* rhombohedral ordered Rb0.5Na0.5Br (R-3m): hybrid DFT (HSE06) θ_D from elastic constants 160.1 K
* tetragonal TaNbWRu (P4mm): DFT (PBEsol) θ_D from elastic constants 351.6 K
* monoclinic Ga2TeSSe (Cc): LC-ωPBE θ_D from elastic constants 230.9 K
* orthorhombic ordered Ga0.75Al0.25As0.5Sb0.5 (Pmm2): DFT (LDA) θ_D from elastic constants 304.4 K
* orthorhombic AlInPBi (Pmm2): hybrid DFT (HSE06) θ_D from elastic constants 247.8 K
* orthorhombic NbW3Si8 (Pmmm): DFT (PBEsol) θ_D from elastic constants 611.8 K
* monoclinic ordered Hg0.75Mg0.25S0.25Se0.75 (Pm): DFT (PBEsol) θ_D from elastic constants 158.9 K
* tetragonal ordered Cs0.5Rb0.5NaS (P4mm): DFT (PBEsol) θ_D from elastic constants 208.2 K
* tetragonal strontium aluminum tantalate (P4/mmm): DFT (PBEsol) θ_D from elastic constants 609.0 K
* trigonal CdSnSe (P3m1): hybrid DFT (HSE06) θ_D from elastic constants 184.7 K
* rhombohedral B2PSb (R3m): DFT (PBEsol) θ_D from elastic constants 626.6 K
* MoFeCoSi (F-43m): DFT (PBEsol) θ_D from elastic constants 450.1 K
* monoclinic PbSi3O8 (P2/m): DFT (r2SCAN) θ_D from elastic constants 753.1 K
* tetragonal ordered Sc0.5In0.5N (P4/nmm): DFT (PBEsol) θ_D from elastic constants 624.5 K
* rhombohedral CdGaAsS (R3m): DFT (PBEsol) θ_D from elastic constants 278.9 K
* In3PAs2 (Imm2): PET-OMAD-S (machine-learned potential) θ_D from elastic constants 249.4 K